Computed values

Within ωB97M-V/SMD//B3LYP-D4, the aqueous cleavage of the Si-O bond of Si(OH)2-O in the ring Si(OH)2O(SiH2O)2 (a cluster model of strained SiO2) by water (helped by H3PO4) (3 further explicit waters, etchant at 1 mol/L, associative path) (remark: this method missed its lab check) is found to have an electronic energy change on forming the reactant complex from the isolated reactants of -39.2 kJ/mol, a relative electronic energy of TS1 (Si–O bond forming, separated reactants = 0) of 0.9 kJ/mol, a ΔE_elec of the first intermediate (adduct) vs. separated reactants of -13.3 kJ/mol, an electronic energy ΔE of the second TS (transfer of H) measured from the separated reactants of 5.4 kJ/mol, an E_el(INT2, adduct) − E_el(separated reactants) of 3.9 kJ/mol and an electronic energy change from the separated reactants to the third transition state, in which the Si–O bond is cleaved and H is transferred of 13.7 kJ/mol. Within ωB97M-V/SMD//B3LYP-D4, the breaking of the Si–O bond by aqueous HF in a Si(NH₂)₂(OH)-OSiH₃ cluster representing silicon oxynitride (3 added explicit waters, c(etchant) = 1 mol/L, along the associative path) (remark: this method missed its lab check) is found to have an electronic energy change on forming the reactant complex from the isolated reactants of -60.9 kJ/mol, a relative electronic energy of TS1 (Si–O bond forming, separated reactants = 0) of -47.7 kJ/mol, a ΔE_elec of the first intermediate (adduct) vs. separated reactants of -70.8 kJ/mol, an electronic energy of the transition state involving 2 hydrogen transfers (TS2) referenced to the infinitely separated reactants of -47.0 kJ/mol, an E_el(INT2, adduct) − E_el(separated reactants) of -74.3 kJ/mol and an E_rel of TS3 (3 H transfers, electronic energy, zero at isolated reactants) of -51.3 kJ/mol. Within ωB97M-V/SMD//B3LYP-D4, the aqueous-phase reaction of two molecules of HF with the Si model cluster Si(OH)₃-SiH₃ that breaks the Si–Si bond (3 more waters included explicitly, 1 mol dm⁻³ etchant with its components already associated, proceeds associatively) (remark: this method missed its lab check) is found to have an electronic energy change on forming the reactant complex from the isolated reactants of -40.8 kJ/mol, a relative electronic energy of TS1 (Si–F bond forming, separated reactants = 0) of -11.4 kJ/mol, an electronic energy of INT (adduct) relative to infinitely separated reactants of -36.8 kJ/mol, an electronic energy of the second transition state relative to the separated reactants (Si-Si breaks and H transfer) of 26.7 kJ/mol and an electronic energy of the product complex relative to the isolated reactants of -165.3 kJ/mol. the aqueous oxidation of the Si-H bond of Si(OH)-H on an edge of a ten-atom cage cut from silicon and capped with H, as on a (100) face (a cluster model of silicon) by HO2⁻ (stepwise oxidative pathway, 1 M etchant, 3 added explicit waters) was studied in ωB97M-V/SMD//B3LYP-D4 (remark: this method missed its lab check), where its electronic energy change on forming the reactant complex from the isolated reactants equals -75.9 kJ/mol, its relative electronic energy of TS1 (Si–O bond forming, separated reactants = 0) equals -53.1 kJ/mol, its electronic energy of INT (adduct) relative to infinitely separated reactants equals -71.8 kJ/mol and its electronic energy of the product complex relative to the isolated reactants equals -514.6 kJ/mol. Within ωB97M-V/SMD//B3LYP-D4, the reaction of OH⁻ with Si(OSiH₃)₂(GeH₃)-GeH₃ in water, breaking the Si–Ge bond (cluster model of native-oxide-covered SiGe) (3 added explicit waters, c(etchant) = 1 mol/L, along the associative path) (remark: this method missed its lab check) is found to have an electronic energy change on forming the reactant complex from the isolated reactants of -30.6 kJ/mol, a relative electronic energy of TS1 (Si–O formation and H transfer, separated reactants set to zero) of -29.3 kJ/mol, a ΔE_elec of the first intermediate (adduct) vs. separated reactants of -87.5 kJ/mol, an electronic energy of the silicon–germanium bond cleavage transition state (TS2) referenced to the infinitely separated reactants of -86.3 kJ/mol, an electronic energy ΔE of intermediate 2 (after bond scission, with a new group bound to the centre) referenced to the free reactants of -113.4 kJ/mol and an electronic energy of the third transition state (hydrogen transfer) with respect to the separated reactants of -89.1 kJ/mol. the aqueous cleavage of the Hf-N bond of Hf(NH2)3-NHHf(NH2)3 (a cluster model of a nitrogen-rich nitride of Hf) by H3PO4 (plus 3 explicit H2O, etchant conc. 1 M, route beginning with attachment of the incoming group to the metal) was studied in ωB97M-V/SMD//B3LYP-D4 (remark: this method missed its lab check; includes the metal's uptake of water; the metal may hold too few waters; forms with a further bridge, which can be much lower, were left out), where its electronic energy change on forming the reactant complex from the isolated reactants equals -574.1 kJ/mol, its relative electronic energy of TS1 (Hf–O bond forming, separated reactants = 0) equals -572.3 kJ/mol, its electronic energy of the first intermediate (bond intact, new non-water ligand on the metal) relative to the separated reactants equals -685.7 kJ/mol, its electronic energy ΔE of the second TS (transfer of H) measured from the separated reactants equals -638.6 kJ/mol, its second-intermediate electronic energy (bond not yet cleaved, incoming non-water group coordinated to the metal, zero at infinitely separated reactants) equals -690.9 kJ/mol and its electronic energy of transition state 3, where the hafnium–oxygen bond forms, relative to infinitely separated reactants equals -673.7 kJ/mol. the aqueous cleavage of the Si-Si bond of SiH2(OH)-SiH2PH2 (a cluster model of phosphorus-doped silicon) by HF2⁻ (3 added explicit waters, c(etchant) = 1 mol/L, along the associative path) was studied in ωB97M-V/SMD//B3LYP-D4 (remark: this method missed its lab check), where its electronic energy change on forming the reactant complex from the isolated reactants equals -35.9 kJ/mol, its relative electronic energy of TS1 (Si–F formation and 2 H transfers, separated reactants taken as zero) equals -3.6 kJ/mol, its ΔE_elec of the first intermediate (adduct) vs. separated reactants equals -26.7 kJ/mol, its electronic energy of the second transition state relative to the separated reactants (Si-Si breaks and H transfer) equals 5.1 kJ/mol, its electronic energy ΔE of intermediate 2 (after bond scission, with a new group bound to the centre) referenced to the free reactants equals -7.8 kJ/mol and its E_rel of TS3 (3 H transfers, electronic energy, zero at isolated reactants) equals -1.5 kJ/mol. Sc-O bond breaking by F⁻(aq) in Sc₂O₃ modeled as a Sc(OH)₂(H₂O)-OSc(OH)₂(H₂O) cluster (plus 3 explicit H2O, etchant conc. 1 M, route beginning with attachment of the incoming group to the metal) was studied in ωB97M-V/SMD//B3LYP-D4 (remark: this method missed its lab check; includes the metal's uptake of water; the metal may hold too few waters; forms with a further bridge, which can be much lower, were left out), where its electronic energy change on forming the reactant complex from the isolated reactants equals -138.2 kJ/mol, its relative electronic energy of TS1 (Sc–F bond forming, separated reactants = 0) equals -102.9 kJ/mol, its ΔE_el of the intermediate vs. separated reactants (scissile bond intact, new non-aqua ligand on the metal) equals -181.3 kJ/mol, its electronic energy of the scandium–oxygen bond cleavage transition state (TS2) referenced to the infinitely separated reactants equals -141.1 kJ/mol and its electronic energy of the product complex relative to the isolated reactants equals -140.8 kJ/mol. the Si-N cleavage reaction in the SiN_x wet etch by aqueous NH₃ (model cluster Si(NH₂)₂(OH)-NHSiH₃) (3 added explicit waters, c(etchant) = 1 mol/L, along the associative path) was studied in ωB97M-V/SMD//B3LYP-D4 (remark: this method missed its lab check), where its electronic energy change on forming the reactant complex from the isolated reactants equals -40.2 kJ/mol, its relative electronic energy of TS1 (Si–N bond forming, separated reactants = 0) equals -11.6 kJ/mol, its ΔE_elec of the first intermediate (adduct) vs. separated reactants equals -27.9 kJ/mol, its electronic energy ΔE of the second TS (transfer of H) measured from the separated reactants equals 17.3 kJ/mol, its E_el(INT2, adduct) − E_el(separated reactants) equals 9.2 kJ/mol and its electronic energy of the third transition state (hydrogen transfer) with respect to the separated reactants equals 12.7 kJ/mol. Within ωB97M-V/SMD//B3LYP-D4, the aqueous cleavage of the Si-H bond of Si(GeH3)F2-H (a cluster model of SiGe) by HF (3 further explicit waters, etchant at 1 mol/L, associative path) (remark: this method missed its lab check) is found to have an electronic energy change on forming the reactant complex from the isolated reactants of -22.6 kJ/mol, a relative electronic energy of TS1 (Si–F formation and H transfer, separated reactants set to zero) of -20.3 kJ/mol, an electronic energy of INT (adduct) relative to infinitely separated reactants of -44.4 kJ/mol, an electronic energy of the second transition state (Si–H bond breaking with hydrogen transfer) with respect to the isolated reactants of 13.9 kJ/mol and an electronic energy of the product complex relative to the isolated reactants of -108.0 kJ/mol. aqueous Si-N bond scission in Si(OH)₃-NHSi(OH)₃ (a cluster representing silicon nitride) by HF in the presence of H₃O⁺ (3 more waters included explicitly, 1 mol dm⁻³ etchant with its components already associated, proceeds associatively) was studied in ωB97M-V/SMD//B3LYP-D4 (remark: this method missed its lab check), where its electronic energy change on forming the reactant complex from the isolated reactants equals -58.4 kJ/mol, its relative electronic energy of TS1 (Si–F formation and 2 H transfers, separated reactants taken as zero) equals -57.7 kJ/mol, its electronic energy of INT (adduct) relative to infinitely separated reactants equals -119.3 kJ/mol, its electronic energy of the silicon–nitrogen bond cleavage transition state (TS2) referenced to the infinitely separated reactants equals -96.0 kJ/mol and its electronic energy of the product complex relative to the isolated reactants equals -155.3 kJ/mol. Within ωB97M-V/SMD//B3LYP-D4, the aqueous InF₂(H₂O)-OIn(OH)₂(H₂O) + HF reaction (In–O cleavage, In₂O₃ cluster model) (plus 3 explicit H2O, etchant conc. 1 M, route beginning with attachment of the incoming group to the metal) (remark: this method missed its lab check; includes the metal's uptake of water; the metal may hold too few waters; forms with a further bridge, which can be much lower, were left out) is found to have an electronic energy change on forming the reactant complex from the isolated reactants of -145.2 kJ/mol, a relative electronic energy of TS1 (In–F bond forming, separated reactants = 0) of -121.9 kJ/mol, a ΔE_el of the intermediate vs. separated reactants (scissile bond intact, new non-aqua ligand on the metal) of -177.3 kJ/mol, a relative electronic energy of transition state 2 (In-O scission and H transfer, separated reactants as zero) of -128.2 kJ/mol and an electronic energy of the product complex relative to the isolated reactants of -128.2 kJ/mol.